Relaxed structures from a DFT study of Al on Si's site at the C core of the basal 90° Shockley partial in SiC (P63mc)

They can include metastable forms and reference structures, such as a clean host or a free molecule. Learned potentials proposed many of the starting structures, and made any amorphous part.

The defect in the dipole's cell (AlC448Si447, charge -1), relaxed in r2SCAN:
896
Lattice="19.5304 -20.1947 -1.4829 17.7455 20.1947 1.5496 0 0 12.3107" pbc="T T T"
C 7.013 -2.968 -0.092
Si 5.323 -2.246 -0.104
C 19.103 -17.97 -0.035
Si 20.905 -17.348 -0.035
C 20.984 -15.451 -0.011
C 15.689 -15.425 -0.015
Si 17.464 -14.803 -0.009
Si 22.78 -14.828 -0.003
C 17.499 -12.909 0.013
C 22.815 -12.919 0.023
Si 15.737 -12.277 0.014
Si 21.043 -12.287 0.021
Si 26.389 -12.311 0.047
C 10.428 -10.418 0.023
C 15.736 -10.398 0.033
C 21.052 -10.39 0.04
Si 13.962 -9.78 0.033
Si 19.272 -9.76 0.041
C 8.648 -7.954 0.004
Si 10.42 -7.357 0.036
C 31.812 -5.315 0.027
Si 6.937 -4.838 -0.037
Si 28.179 -4.574 0.036
C 33.735 -2.811 -0.009
C 28.169 -2.6 0.001
Si 31.968 -2.149 -0.024
C 26.399 -10.391 0.053
Si 24.619 -9.746 0.05
C 13.941 -7.902 0.051
C 19.25 -7.863 0.061
C 24.615 -7.828 0.066
C 29.973 -7.821 0.052
Si 15.695 -7.259 0.06
Si 21.021 -7.23 0.067
Si 26.399 -7.176 0.067
C 10.413 -5.513 0.059
C 15.645 -5.376 0.086
C 20.968 -5.338 0.089
C 26.383 -5.254 0.081
Si 12.136 -4.818 0.083
Si 17.391 -4.727 0.091
Si 22.736 -4.692 0.096
C 12.085 -2.935 0.131
C 17.278 -2.835 0.116
C 22.62 -2.799 0.126
Si 15.48 -2.218 0.125
Si 20.792 -2.187 0.12
Si 26.224 -2.075 0.133
C 20.576 -0.304 0.14
Si 18.768 0.322 0.13
Si 10.316 -2.407 0.155
C 15.256 -0.334 0.153
Si 13.422 0.277 0.197
Si 24.046 0.369 0.196
C 25.841 -0.22 0.302
C 9.886 -0.579 0.451
C 8.319 -0.577 1.165
C 29.621 -0.194 1.302
Si 7.894 -2.374 1.443
C 2.913 -0.318 1.423
Si 4.752 0.282 1.358
Si 31.412 0.386 1.424
C 4.942 2.184 1.431
Si 6.791 2.781 1.43
Si 18.247 -17.334 1.506
C 23.657 -15.469 1.533
C 18.328 -15.441 1.526
Si 14.833 -14.778 1.527
Si 20.112 -14.813 1.531
C 14.857 -12.895 1.549
Si 7.766 -7.347 1.536
C 7.779 -5.495 1.518
C 4.433 -2.885 1.45
C 30.998 -2.758 1.529
Si 2.714 -2.213 1.452
Si 34.67 -2.185 1.524
Si 29.209 -2.05 1.5
C 34.878 -0.291 1.488
Si 36.684 0.332 1.5
C 31.586 2.274 1.497
Si 33.361 2.881 1.51
Si 28.166 3.02 1.525
C 6.817 4.697 1.504
C 28.178 4.867 1.54
Si 29.948 5.45 1.538
Si 10.43 10.441 1.544
C 15.8 12.31 1.53
C 21.1 12.282 1.533
Si 17.585 12.932 1.527
Si 22.873 12.89 1.534
Si 12.242 12.976 1.528
C 17.644 14.824 1.505
C 22.91 14.763 1.51
Si 14.1 15.486 1.502
Si 19.437 15.453 1.5
C 19.553 17.348 1.469
Si 17.812 17.995 1.469
C 20.151 -12.913 1.555
C 25.487 -12.936 1.58
Si 13.091 -12.273 1.55
Si 18.384 -12.284 1.556
Si 23.712 -12.293 1.569
C 13.088 -10.408 1.567
C 18.388 -10.394 1.575
C 23.724 -10.386 1.584
Si 11.313 -9.807 1.565
Si 16.613 -9.765 1.576
Si 21.942 -9.754 1.584
Si 27.291 -9.744 1.595
C 11.302 -7.948 1.576
C 16.588 -7.876 1.596
C 21.927 -7.849 1.602
C 27.296 -7.815 1.602
Si 13.052 -7.298 1.592
Si 18.351 -7.243 1.603
Si 23.706 -7.208 1.608
Si 29.08 -7.169 1.59
C 13.019 -5.426 1.618
C 18.295 -5.355 1.626
C 23.665 -5.309 1.628
C 29.092 -5.233 1.577
Si 9.542 -4.919 1.599
Si 14.75 -4.751 1.629
Si 20.052 -4.713 1.632
Si 30.925 -4.659 1.563
Si 25.445 -4.644 1.632
C 10.507 2.089 1.646
C 21.249 2.229 1.647
C 26.43 2.389 1.639
Si 12.296 2.767 1.646
Si 17.698 2.837 1.641
Si 22.986 2.876 1.646
C 12.238 4.675 1.605
C 17.614 4.726 1.612
C 22.921 4.76 1.611
Si 8.627 5.294 1.561
Si 14.018 5.331 1.604
Si 19.378 5.364 1.608
Si 24.663 5.43 1.596
C 8.637 7.229 1.556
C 13.993 7.241 1.579
C 19.339 7.257 1.583
C 24.643 7.299 1.577
C 29.954 7.318 1.558
Si 12.205 7.867 1.57
Si 17.558 7.879 1.579
Si 22.869 7.894 1.579
Si 28.179 7.921 1.562
C 12.207 9.782 1.552
C 17.55 9.77 1.557
C 22.856 9.764 1.562
Si 15.776 10.408 1.551
Si 21.089 10.397 1.556
Si 26.397 10.38 1.565
C 9.56 -3.097 1.664
C 14.652 -2.86 1.661
C 19.934 -2.821 1.656
C 25.35 -2.745 1.669
Si 12.864 -2.258 1.679
Si 18.124 -2.201 1.656
Si 23.486 -2.156 1.67
C 17.921 -0.316 1.67
C 23.218 -0.279 1.722
Si 16.104 0.308 1.682
Si 21.417 0.338 1.683
C 15.937 2.202 1.65
C 12.578 -0.376 1.763
Si 10.688 0.182 1.886
Si 26.623 0.544 1.884
Si 7.51 0.198 2.726
Si 28.832 0.548 2.805
C 5.619 -0.362 2.876
C 19.103 -17.97 3.043
Si 20.904 -17.346 3.042
Si 6.936 -4.849 3.043
C 7.012 -2.983 2.994
Si 5.336 -2.252 2.971
C 32.236 -0.263 2.977
Si 2.068 0.32 2.961
Si 34.036 0.349 3.021
C 7.687 2.109 2.968
C 2.241 2.214 2.983
C 34.205 2.239 3.047
C 29.008 2.394 3.042
Si 4.062 2.823 2.973
Si 30.767 2.943 3.044
Si 5.931 5.34 3.036
C 14.976 14.841 3.045
C 20.288 14.804 3.044
Si 22.071 15.423 3.041
Si 16.78 15.466 3.04
C 16.894 17.363 3.014
C 20.983 -15.45 3.068
C 15.689 -15.425 3.062
Si 17.464 -14.802 3.068
Si 22.778 -14.828 3.074
C 17.499 -12.908 3.09
C 22.814 -12.92 3.101
Si 15.737 -12.277 3.091
Si 21.042 -12.287 3.099
Si 26.389 -12.311 3.125
C 10.428 -10.418 3.101
C 15.736 -10.398 3.11
C 21.052 -10.39 3.118
C 26.399 -10.391 3.131
Si 13.962 -9.779 3.11
Si 19.272 -9.76 3.119
Si 24.619 -9.746 3.128
C 8.648 -7.953 3.082
C 13.941 -7.902 3.128
C 19.25 -7.863 3.138
C 24.615 -7.828 3.143
C 29.973 -7.822 3.13
Si 10.42 -7.357 3.115
Si 15.695 -7.259 3.138
Si 21.021 -7.23 3.144
Si 26.399 -7.176 3.145
C 10.413 -5.512 3.139
C 31.812 -5.315 3.105
Si 28.179 -4.574 3.114
C 33.735 -2.811 3.069
C 28.168 -2.6 3.079
Si 31.968 -2.149 3.054
Si 9.54 2.691 3.136
C 9.528 4.631 3.119
C 14.936 4.71 3.149
C 25.545 4.831 3.136
C 30.812 4.816 3.071
Si 11.319 5.297 3.133
Si 16.708 5.353 3.145
Si 22.03 5.381 3.146
Si 27.3 5.466 3.09
C 11.311 7.224 3.111
C 16.671 7.252 3.121
C 21.996 7.266 3.122
C 27.295 7.325 3.099
Si 9.531 7.868 3.095
Si 14.884 7.873 3.115
Si 20.219 7.883 3.119
Si 25.519 7.912 3.112
C 9.537 9.794 3.084
C 14.882 9.773 3.094
C 20.207 9.766 3.098
C 25.511 9.771 3.105
Si 13.105 10.418 3.087
Si 18.438 10.403 3.092
Si 23.738 10.386 3.098
C 13.127 12.331 3.07
C 18.457 12.298 3.07
C 23.739 12.257 3.078
Si 14.921 12.945 3.066
Si 20.235 12.919 3.068
C 15.644 -5.376 3.163
C 20.968 -5.338 3.166
C 26.383 -5.254 3.159
Si 12.137 -4.818 3.161
Si 17.391 -4.727 3.169
Si 22.736 -4.692 3.174
C 12.084 -2.935 3.209
C 17.278 -2.835 3.193
C 22.62 -2.799 3.204
Si 10.317 -2.406 3.228
Si 15.48 -2.218 3.202
Si 20.792 -2.187 3.198
Si 26.224 -2.075 3.211
C 15.257 -0.334 3.23
C 20.576 -0.304 3.217
Si 18.769 0.323 3.207
C 13.245 2.172 3.199
C 18.605 2.215 3.184
C 23.866 2.259 3.191
Si 15.016 2.817 3.184
Si 20.355 2.851 3.18
Si 25.569 2.97 3.175
C 20.275 4.737 3.151
Si 13.425 0.278 3.273
Si 24.046 0.369 3.274
C 25.84 -0.22 3.379
C 9.901 -0.574 3.532
C 8.309 -0.551 4.184
C 29.62 -0.194 4.38
Si 4.765 0.29 4.438
C 4.438 -2.877 4.525
Si 7.89 -2.385 4.517
Si 2.716 -2.213 4.527
C 2.929 -0.318 4.49
Si 31.411 0.386 4.501
C 4.939 2.184 4.508
Si 6.782 2.767 4.511
C 19.552 17.347 4.548
Si 17.811 17.996 4.548
C 17.999 19.891 4.524
Si 18.246 -17.333 4.583
C 23.657 -15.47 4.61
C 18.328 -15.441 4.604
Si 14.833 -14.778 4.605
Si 20.112 -14.813 4.609
C 14.857 -12.895 4.627
C 20.151 -12.912 4.633
Si 13.091 -12.273 4.628
Si 18.383 -12.283 4.633
Si 23.713 -12.295 4.646
C 13.088 -10.408 4.645
Si 11.313 -9.807 4.643
Si 7.767 -7.349 4.615
C 7.78 -5.497 4.598
Si 30.924 -4.659 4.641
C 30.998 -2.758 4.606
Si 34.67 -2.185 4.602
Si 29.208 -2.05 4.577
C 34.877 -0.291 4.566
Si 36.682 0.333 4.578
C 31.586 2.275 4.575
Si 33.361 2.881 4.588
Si 28.166 3.02 4.602
C 6.82 4.681 4.573
C 28.178 4.867 4.618
Si 8.626 5.287 4.638
Si 29.948 5.45 4.616
C 8.636 7.224 4.633
C 29.954 7.318 4.636
Si 12.203 7.865 4.648
Si 28.179 7.921 4.64
C 12.207 9.78 4.629
C 17.551 9.77 4.635
C 22.856 9.765 4.64
Si 10.43 10.441 4.622
Si 15.776 10.408 4.629
Si 21.089 10.397 4.634
Si 26.397 10.38 4.643
C 15.8 12.31 4.608
C 21.1 12.282 4.611
Si 17.585 12.932 4.605
Si 22.873 12.888 4.612
Si 12.242 12.976 4.606
C 17.644 14.824 4.583
C 22.909 14.76 4.589
Si 14.1 15.486 4.58
Si 19.436 15.452 4.578
C 25.488 -12.941 4.655
C 18.388 -10.394 4.653
C 23.725 -10.387 4.662
Si 16.613 -9.765 4.653
Si 21.942 -9.754 4.661
Si 27.292 -9.744 4.673
C 11.302 -7.948 4.654
C 16.588 -7.876 4.673
C 21.927 -7.85 4.68
C 27.296 -7.815 4.68
Si 13.053 -7.298 4.669
Si 18.351 -7.243 4.68
Si 23.706 -7.209 4.685
Si 29.08 -7.168 4.668
C 13.02 -5.426 4.695
C 18.295 -5.355 4.703
C 23.664 -5.309 4.706
C 29.092 -5.233 4.655
Si 9.541 -4.916 4.677
Si 14.751 -4.752 4.706
Si 20.053 -4.714 4.709
Si 25.444 -4.644 4.709
C 9.558 -3.088 4.741
C 14.653 -2.86 4.738
C 19.934 -2.821 4.734
C 25.35 -2.745 4.747
Si 18.125 -2.201 4.733
Si 23.486 -2.156 4.747
C 17.922 -0.316 4.747
C 10.511 2.086 4.726
C 15.938 2.202 4.728
C 21.248 2.229 4.724
C 26.43 2.389 4.716
Si 12.301 2.767 4.725
Si 17.699 2.837 4.718
Si 22.986 2.876 4.724
C 12.237 4.674 4.682
C 17.615 4.726 4.689
C 22.921 4.76 4.689
Si 14.019 5.331 4.681
Si 19.378 5.365 4.685
Si 24.663 5.43 4.674
C 13.992 7.24 4.657
C 19.339 7.257 4.661
C 24.643 7.299 4.655
Si 17.558 7.879 4.657
Si 22.869 7.894 4.657
Si 12.867 -2.26 4.757
C 12.582 -0.378 4.84
C 23.218 -0.279 4.799
Si 16.106 0.308 4.759
Si 21.417 0.338 4.76
Si 10.705 0.184 4.968
Si 26.623 0.544 4.961
Si 7.495 0.209 5.817
Si 28.832 0.548 5.883
C 5.62 -0.359 5.955
Si 2.077 0.32 6.037
C 7.685 2.11 6.045
C 19.103 -17.969 6.119
Si 20.905 -17.346 6.121
C 20.983 -15.45 6.144
C 15.689 -15.425 6.14
Si 17.464 -14.802 6.146
Si 6.937 -4.849 6.122
C 7.014 -2.979 6.071
C 33.734 -2.811 6.147
Si 5.336 -2.252 6.052
Si 31.967 -2.149 6.131
C 32.235 -0.263 6.054
Si 34.034 0.349 6.099
C 2.241 2.213 6.06
C 34.205 2.239 6.125
C 29.008 2.394 6.119
Si 4.06 2.823 6.055
Si 30.767 2.943 6.121
C 30.812 4.816 6.149
Si 5.932 5.333 6.112
C 13.127 12.33 6.148
C 18.458 12.299 6.147
Si 14.921 12.945 6.143
Si 20.236 12.919 6.145
C 14.975 14.841 6.122
C 20.29 14.806 6.122
Si 22.073 15.424 6.118
Si 16.779 15.466 6.118
C 16.893 17.363 6.092
Si 22.778 -14.829 6.153
C 17.499 -12.908 6.168
C 22.814 -12.92 6.178
Si 15.737 -12.277 6.169
Si 21.042 -12.287 6.176
Si 26.389 -12.312 6.201
C 10.429 -10.418 6.178
C 15.736 -10.398 6.188
C 21.052 -10.39 6.196
C 26.399 -10.392 6.207
Si 13.963 -9.78 6.188
Si 19.272 -9.76 6.196
Si 24.619 -9.746 6.205
C 8.648 -7.954 6.16
C 13.942 -7.903 6.205
C 19.25 -7.863 6.216
C 24.615 -7.828 6.221
C 29.973 -7.822 6.207
Si 10.42 -7.356 6.192
Si 15.695 -7.259 6.215
Si 21.021 -7.23 6.222
Si 26.399 -7.176 6.222
C 10.413 -5.51 6.215
C 15.645 -5.376 6.24
C 20.968 -5.338 6.244
C 26.383 -5.254 6.237
C 31.812 -5.315 6.182
Si 12.138 -4.819 6.238
Si 17.391 -4.728 6.246
Si 28.179 -4.574 6.192
C 28.168 -2.6 6.157
Si 9.544 2.689 6.217
C 9.528 4.628 6.197
C 14.935 4.71 6.227
C 20.275 4.737 6.229
C 25.545 4.83 6.214
Si 11.319 5.296 6.211
Si 16.708 5.353 6.223
Si 22.03 5.381 6.223
Si 27.3 5.465 6.168
C 11.31 7.222 6.189
C 16.671 7.252 6.199
C 21.996 7.266 6.199
C 27.295 7.325 6.177
Si 9.53 7.866 6.173
Si 14.884 7.872 6.193
Si 20.219 7.883 6.197
Si 25.519 7.912 6.19
C 9.537 9.792 6.161
C 14.882 9.773 6.171
C 20.207 9.766 6.176
C 25.511 9.771 6.183
Si 13.105 10.417 6.165
Si 18.438 10.404 6.17
Si 23.738 10.386 6.176
C 23.74 12.257 6.157
Si 22.736 -4.692 6.251
C 12.087 -2.936 6.285
C 17.279 -2.836 6.27
C 22.62 -2.799 6.281
Si 10.321 -2.407 6.307
Si 15.482 -2.219 6.279
Si 20.792 -2.187 6.276
Si 26.224 -2.075 6.288
C 15.259 -0.334 6.307
C 20.576 -0.304 6.295
Si 18.769 0.322 6.285
C 13.246 2.17 6.277
C 18.605 2.215 6.262
C 23.866 2.259 6.269
Si 15.017 2.817 6.262
Si 20.355 2.851 6.258
Si 25.569 2.97 6.253
Si 13.43 0.277 6.352
Si 24.046 0.369 6.352
C 25.84 -0.22 6.457
C 9.907 -0.573 6.596
C 8.319 -0.554 7.238
C 29.62 -0.194 7.458
Si 4.767 0.291 7.528
C 4.437 -2.876 7.602
Si 7.893 -2.384 7.599
Si 2.715 -2.213 7.606
C 2.931 -0.318 7.567
C 34.876 -0.291 7.641
Si 31.411 0.386 7.579
C 4.939 2.184 7.587
Si 6.78 2.768 7.597
C 6.819 4.682 7.649
C 19.554 17.349 7.624
Si 17.812 17.996 7.624
C 18.005 19.892 7.598
Si 18.247 -17.334 7.661
C 23.657 -15.47 7.687
C 18.328 -15.441 7.682
Si 14.833 -14.778 7.683
Si 20.112 -14.813 7.688
C 14.857 -12.895 7.704
C 20.151 -12.913 7.711
C 25.487 -12.937 7.731
Si 13.091 -12.273 7.706
Si 18.384 -12.284 7.711
Si 23.712 -12.293 7.723
C 13.088 -10.408 7.722
C 18.388 -10.394 7.731
C 23.724 -10.386 7.739
Si 11.313 -9.807 7.72
Si 16.613 -9.765 7.731
Si 21.942 -9.754 7.739
C 11.302 -7.948 7.731
Si 7.767 -7.35 7.692
Si 13.054 -7.299 7.746
Si 29.08 -7.169 7.745
C 7.78 -5.498 7.675
C 29.092 -5.233 7.732
Si 30.924 -4.659 7.718
C 30.998 -2.758 7.684
Si 34.67 -2.185 7.679
Si 29.208 -2.05 7.655
Si 36.682 0.333 7.653
C 31.586 2.275 7.652
Si 33.361 2.881 7.666
Si 28.166 3.02 7.68
C 28.178 4.867 7.696
Si 8.626 5.287 7.718
Si 29.948 5.45 7.693
C 8.636 7.224 7.711
C 13.992 7.24 7.734
C 19.339 7.257 7.739
C 24.643 7.299 7.733
C 29.954 7.318 7.714
Si 12.203 7.864 7.726
Si 17.558 7.879 7.734
Si 22.869 7.894 7.734
Si 28.18 7.92 7.717
C 12.207 9.78 7.706
C 17.551 9.77 7.712
C 22.856 9.764 7.718
Si 10.43 10.44 7.699
Si 15.777 10.408 7.706
Si 21.089 10.397 7.711
Si 26.397 10.38 7.72
C 15.8 12.31 7.685
C 21.1 12.282 7.689
Si 17.585 12.932 7.682
Si 22.873 12.888 7.69
Si 12.242 12.976 7.684
C 17.644 14.824 7.66
C 22.909 14.762 7.666
Si 14.099 15.486 7.658
Si 19.437 15.453 7.655
Si 27.291 -9.744 7.75
C 16.588 -7.876 7.751
C 21.927 -7.849 7.758
C 27.296 -7.815 7.757
Si 18.351 -7.243 7.758
Si 23.706 -7.209 7.763
C 13.021 -5.428 7.772
C 18.295 -5.355 7.781
C 23.664 -5.309 7.784
Si 9.542 -4.916 7.755
Si 14.752 -4.753 7.783
Si 20.053 -4.714 7.787
Si 25.444 -4.644 7.787
C 9.561 -3.088 7.818
C 14.657 -2.862 7.815
C 19.934 -2.821 7.811
C 25.35 -2.745 7.824
Si 12.871 -2.263 7.834
Si 18.125 -2.202 7.811
Si 23.486 -2.157 7.825
C 17.921 -0.317 7.826
Si 16.105 0.308 7.838
Si 21.417 0.338 7.838
C 10.511 2.082 7.803
C 15.938 2.201 7.806
C 21.248 2.229 7.802
C 26.43 2.389 7.794
Si 12.3 2.766 7.803
Si 17.699 2.836 7.796
Si 22.986 2.876 7.801
C 12.237 4.673 7.76
C 17.614 4.726 7.767
C 22.921 4.76 7.766
Si 14.018 5.33 7.759
Si 19.378 5.364 7.763
Si 24.663 5.43 7.751
C 12.587 -0.381 7.914
C 23.218 -0.279 7.877
Si 10.715 0.174 8.041
Si 26.623 0.544 8.039
Si 7.509 0.205 8.901
C 5.624 -0.362 9.04
Si 28.832 0.548 8.961
C 7.009 -2.988 9.145
Si 5.337 -2.255 9.133
C 32.236 -0.263 9.132
Si 2.068 0.321 9.112
C 7.685 2.112 9.123
C 2.241 2.214 9.136
Si 4.063 2.822 9.138
C 19.103 -17.97 9.197
Si 20.906 -17.348 9.198
C 20.984 -15.451 9.222
C 15.689 -15.425 9.218
Si 17.464 -14.803 9.224
Si 22.78 -14.828 9.231
C 17.499 -12.909 9.246
Si 15.737 -12.277 9.247
C 8.648 -7.954 9.238
Si 6.935 -4.852 9.199
C 33.735 -2.811 9.224
C 28.168 -2.6 9.234
Si 31.968 -2.149 9.209
Si 34.036 0.349 9.176
C 34.205 2.239 9.202
C 29.008 2.394 9.197
Si 30.767 2.943 9.199
C 30.812 4.816 9.227
Si 5.931 5.339 9.19
Si 27.3 5.465 9.246
C 9.537 9.793 9.238
C 14.882 9.773 9.248
Si 13.105 10.418 9.242
Si 18.438 10.404 9.247
C 13.127 12.33 9.225
C 18.458 12.299 9.225
C 23.74 12.256 9.234
Si 14.921 12.945 9.221
Si 20.235 12.919 9.223
C 14.975 14.841 9.2
C 20.29 14.806 9.199
Si 22.073 15.423 9.196
Si 16.779 15.466 9.195
C 16.893 17.363 9.168
C 22.815 -12.919 9.256
Si 21.043 -12.287 9.254
Si 26.389 -12.311 9.279
C 10.429 -10.418 9.256
C 15.736 -10.398 9.266
C 21.052 -10.39 9.273
C 26.399 -10.391 9.285
Si 13.963 -9.78 9.266
Si 19.272 -9.76 9.274
Si 24.619 -9.746 9.283
C 13.941 -7.902 9.284
C 19.25 -7.863 9.294
C 24.615 -7.828 9.299
C 29.973 -7.821 9.285
Si 10.42 -7.357 9.269
Si 15.695 -7.259 9.293
Si 21.021 -7.23 9.3
Si 26.399 -7.176 9.3
C 10.415 -5.511 9.292
C 15.645 -5.376 9.318
C 20.967 -5.338 9.322
C 26.383 -5.254 9.314
C 31.812 -5.315 9.26
Si 12.142 -4.823 9.316
Si 17.391 -4.728 9.324
Si 22.736 -4.692 9.329
Si 28.179 -4.574 9.27
C 17.278 -2.836 9.349
C 18.605 2.215 9.339
C 23.866 2.259 9.347
Si 9.541 2.689 9.296
Si 15.015 2.816 9.34
Si 20.355 2.851 9.336
Si 25.569 2.97 9.331
C 9.528 4.63 9.274
C 14.935 4.71 9.304
C 20.275 4.737 9.307
C 25.545 4.83 9.291
Si 11.318 5.296 9.29
Si 16.708 5.352 9.301
Si 22.03 5.381 9.301
C 11.311 7.223 9.266
C 16.671 7.251 9.276
C 21.996 7.266 9.277
C 27.295 7.325 9.255
Si 9.53 7.868 9.25
Si 14.884 7.872 9.27
Si 20.219 7.883 9.274
Si 25.519 7.912 9.268
C 20.207 9.766 9.253
C 25.511 9.771 9.261
Si 23.738 10.386 9.253
C 12.098 -2.945 9.361
C 22.62 -2.799 9.359
Si 10.337 -2.415 9.382
Si 15.481 -2.219 9.358
Si 20.792 -2.187 9.353
Si 26.224 -2.075 9.366
C 15.257 -0.335 9.386
C 20.576 -0.304 9.373
Si 13.424 0.276 9.433
Si 18.768 0.322 9.363
Si 24.046 0.369 9.43
C 13.244 2.17 9.355
C 25.84 -0.22 9.535
C 9.936 -0.592 9.65
C 8.386 -0.588 10.249
C 29.62 -0.194 10.535
C 2.912 -0.319 10.635
Si 4.753 0.282 10.616
Si 18.247 -17.334 10.739
C 4.432 -2.885 10.676
Si 7.906 -2.372 10.659
Si 2.713 -2.213 10.681
Si 29.209 -2.05 10.733
C 34.878 -0.291 10.72
Si 36.684 0.332 10.732
Si 31.411 0.386 10.657
C 4.943 2.183 10.667
C 31.586 2.274 10.73
Si 6.793 2.778 10.69
Si 33.361 2.881 10.743
C 6.816 4.696 10.721
C 17.644 14.824 10.738
C 22.908 14.758 10.743
Si 14.1 15.486 10.735
Si 19.436 15.452 10.733
C 19.551 17.347 10.7
Si 17.811 17.996 10.701
C 17.999 19.892 10.672
C 23.658 -15.469 10.765
C 18.329 -15.442 10.759
Si 14.834 -14.778 10.76
Si 20.113 -14.814 10.765
C 14.857 -12.895 10.782
C 20.151 -12.913 10.788
C 25.488 -12.937 10.811
Si 13.092 -12.273 10.783
Si 18.384 -12.284 10.789
Si 23.713 -12.293 10.801
C 13.088 -10.408 10.8
C 18.388 -10.394 10.808
C 23.724 -10.386 10.817
Si 11.313 -9.808 10.798
Si 16.613 -9.765 10.809
Si 21.942 -9.754 10.817
Si 27.291 -9.744 10.828
C 11.302 -7.948 10.808
C 16.588 -7.876 10.829
C 21.927 -7.849 10.835
C 27.296 -7.815 10.835
Si 7.767 -7.348 10.771
Si 13.053 -7.299 10.825
Si 18.351 -7.243 10.836
Si 23.706 -7.208 10.841
Si 29.08 -7.169 10.823
C 7.781 -5.496 10.752
C 29.092 -5.233 10.81
Si 9.543 -4.916 10.832
Si 30.925 -4.659 10.796
C 30.998 -2.758 10.762
Si 34.67 -2.185 10.757
Si 28.166 3.02 10.758
C 12.237 4.673 10.838
C 17.614 4.726 10.845
C 22.921 4.76 10.844
C 28.178 4.867 10.773
Si 8.626 5.293 10.796
Si 14.018 5.33 10.837
Si 19.378 5.364 10.841
Si 24.663 5.43 10.829
Si 29.948 5.45 10.771
C 8.637 7.228 10.788
C 13.992 7.24 10.812
C 19.339 7.257 10.816
C 24.643 7.299 10.81
C 29.954 7.319 10.791
Si 12.204 7.867 10.803
Si 17.558 7.879 10.812
Si 22.869 7.894 10.812
Si 28.179 7.92 10.795
C 12.207 9.782 10.783
C 17.55 9.77 10.79
C 22.856 9.764 10.795
Si 10.43 10.441 10.777
Si 15.776 10.408 10.784
Si 21.089 10.397 10.789
Si 26.397 10.38 10.798
C 15.8 12.31 10.763
C 21.099 12.281 10.766
Si 17.585 12.932 10.76
Si 22.872 12.887 10.767
Si 12.242 12.976 10.761
C 13.02 -5.428 10.853
C 18.295 -5.355 10.859
C 23.664 -5.309 10.861
Si 14.751 -4.752 10.862
Si 20.052 -4.713 10.865
Si 25.444 -4.644 10.865
C 9.568 -3.092 10.893
C 14.654 -2.861 10.895
C 19.934 -2.821 10.889
C 25.35 -2.745 10.902
Si 12.866 -2.259 10.914
Si 18.124 -2.201 10.889
Si 23.486 -2.157 10.903
C 17.921 -0.316 10.903
Si 16.104 0.308 10.916
Si 21.417 0.338 10.916
C 10.502 2.087 10.881
C 15.937 2.201 10.883
C 21.248 2.229 10.88
C 26.43 2.389 10.872
Si 12.294 2.765 10.881
Si 17.698 2.836 10.874
Si 22.986 2.876 10.879
C 12.577 -0.378 10.998
C 23.218 -0.279 10.955
Si 10.68 0.18 11.117
Si 26.623 0.544 11.117
Al 7.492 0.215 11.951
Si 28.832 0.548 12.039
C 5.53 -0.389 12.122
C 32.236 -0.263 12.209
Si 2.074 0.317 12.193
C 2.242 2.212 12.215
C 7.703 2.202 12.213
Si 4.064 2.822 12.212
C 16.894 17.363 12.246
Si 34.036 0.349 12.254
C 34.205 2.239 12.28
C 29.008 2.394 12.275
Si 30.768 2.943 12.277
C 30.812 4.816 12.304
Si 5.933 5.337 12.269
Si 27.3 5.465 12.323
C 11.314 7.229 12.344
C 27.295 7.325 12.332
Si 9.532 7.869 12.328
Si 14.884 7.872 12.348
Si 25.519 7.912 12.345
C 9.537 9.794 12.317
C 14.882 9.773 12.326
C 20.207 9.766 12.331
C 25.511 9.771 12.338
Si 13.105 10.418 12.32
Si 18.438 10.403 12.325
Si 23.738 10.386 12.331
C 13.127 12.331 12.303
C 18.457 12.298 12.303
C 23.74 12.257 12.312
Si 14.92 12.945 12.298
Si 20.235 12.919 12.301
C 14.976 14.841 12.278
C 20.288 14.804 12.277
Si 22.071 15.422 12.272
Si 16.78 15.466 12.273
C 13.243 2.171 12.432
C 18.605 2.215 12.417
C 23.866 2.259 12.424
Si 9.527 2.712 12.37
Si 15.014 2.817 12.417
Si 20.355 2.851 12.414
Si 25.569 2.97 12.408
C 9.539 4.65 12.352
C 14.935 4.71 12.382
C 20.275 4.737 12.384
C 25.545 4.83 12.369
Si 11.321 5.305 12.367
Si 16.708 5.352 12.378
Si 22.03 5.381 12.379
C 16.671 7.252 12.354
C 21.996 7.266 12.355
Si 20.219 7.883 12.352
C 18.002 19.891 13.753
